{"compound": "tetragonal HfSiO4", "space_group": "I4_1/amd", "system": "P-on-Si substitution neighboring a Ti-on-Hf substitution, ground-state configuration in each charge state", "method": "HSE06 hybrid DFT", "remark": "not checked against measurements", "ε(1+/0) − Ev [eV]": 3.36, "pressure coefficient of the energy separation from the VBM up to the (+1/0) level [meV/GPa]": 32, "pressure derivative of the (+1/0) level depth below the conduction-band minimum [meV/GPa]": -7}
{"compound": "amorphous ternary oxide containing gallium and zinc in a mole ratio of 5 to 1", "system": "O atom (bonded to 2 Ga and 1 Zn; 3.29 Å from the defect) at an O vacancy with one H 2.4 Å away (charge -1; as H on metal; the missing O was bonded to 2 Ga and 1 Zn; the metals nearest to the vacant site are Ga at 1.5 Å, Zn at 1.7 Å, Ga at 2.1 Å, Ga at 2.6 Å and Ga at 2.9 Å)", "method": "r2SCAN meta-GGA", "remark": "such values missed their lab check; a learned potential made the glass; metals trap two of the electrons", "electric quadrupole coupling constant C_Q of the O-17 nucleus [MHz]": 5.63, "η (EFG)": 0.22}